DFT results

Compound, Symmetry, Functional, Remark, ΔEf [eV per atom], observed
Ba4SrCaO6, C2/m, DFT (PBEsol), doubtful: two programs disagree under PBEsol, -2.7, -
TaMo2ReSe8, Pmm2, DFT-LDA, doubtful: it includes the strain energy of another functional's geometry, -0.6, -
monoclinic Al5PSb3As, "Cm, no. 8", WC, -, -0.3, -
V2MnRu3, P4/mmm, r2SCAN meta-GGA, not the ground state, -0.3, -
monoclinic Ga2Ge2O7, "C2/m, no. 12", DFT (PBEsol), -, -1.7, -
NbReS4, P-1, rVV10, -, -0.9, -
cubic VMo, "Fd-3m, no. 227", mBEEF, doubtful: it includes the strain energy of another functional's geometry, -0.1, -
triclinic Cu3AgGe2S6, "P1, no. 1", PET-OMAD-S (machine-learned potential), -, -0.3, -
Zn4PS2Cl, I4/mmm, OFR2, doubtful: it includes the strain energy of another functional's geometry, -0.5, -
rhombohedral K4BeP2, "R-3m, no. 166", DFT (PBEsol), -, -0.4, -
In2TeSe, P-6m2, BEEF-vdW, -, -0.4, -
FeCo2PdB4, P-1, DFT (PBEsol), -, -0.3, -
tetragonal In4GaP5, "I-4m2, no. 119", vdW-DF2, doubtful: it includes the strain energy of another functional's geometry, -0.2, -
hexagonal Ag3Sn, "P6_3/mmc, no. 194", DFT (PBEsol), -, 0.0, "Ag3Sn (ε, Pmmn): formation enthalpy -0.0433 eV/atom (298 K, nominal composition Ag0.744Sn0.256, tin solution calorimetry)"
AgAu5Cu10, Immm, DFT (PBEsol), -, 0.0, -
Magnéli phase Ti8O15, -, BLYP, doubtful: it includes the strain energy of another functional's geometry, -3.2, formation enthalpy -7105 kJ/mol (298 K)